Computed values

formula  space group  system  functional  result
GeSiN2O  Cm  (010) surface, 7.5 Å film  PBEsol  theoretical band gap 1.6 eV
CdZnSn$_{2}$O$_{6}$  R3, no. 146  neutral zinc vacancy (VZn), 40-atom supercell  PBEsol  net spin magnetization integrated over the cell 2 Bohr magnetons; largest on-site spin moment 0.144 Bohr magnetons
C14 MgZn$_{2}$(10$\bar{1}$0) surface  -  t$_{film}$ = 4.5 Å  LDA  density of states within about 0.2 eV of the Fermi energy 0.294 states/eV per atom
Cd$_{5}$S$_{3}$SeTe  R3m, no. 160  -  PBEsol  volume 27 Å³/atom
YScInN3  I4mm  -  PBE  ΔH$_{f}$ -1.1 eV per atom
ScAlN$_{2}$  R$\bar{3}$m, no. 166  -  HSE06  theoretical direct gap E$_{g}$,dir 3.945 eV
1T-hafnium disulphide  -  -  LDA  volume 21 Å³/atom
fluorite-type Al$_{2}$Cu  -  -  PBEsol  density of states within about 0.4 eV of the Fermi energy 0.275 states/eV per atom
InGa$_{3}$Te$_{2}$Se$_{2}$  P3m1, no. 156  cadmium substituting for indium (CdIn), site fraction 1/4  PBE+D3(BJ)  theoretical HOMO-LUMO gap 0.000 eV
InGa2Al3P6  Cm  -  PBEsol  lattice parameter a 20.30 Å; b-axis lattice constant 3.909 Å; length of lattice vector c 6.765 Å; density 3.416 g/cc; average nearest-neighbour interatomic distance 2.371 Å; conventional unit-cell parameter β 109.3 °
TaWSe$_{4}$  P$\bar{6}$m2, no. 187  iodine substituting for selenium (ISe) (next to 3 Ta), site fraction 1/16  LDA  density of states within about 0.4 eV of the Fermi energy 0.267 states/eV per atom
LiNiSSe  P3m1  (11-20) surface, 5.2 Å film  PBE+rVV10L  E$_{vac}$ − E$_{F}$ 4.8 eV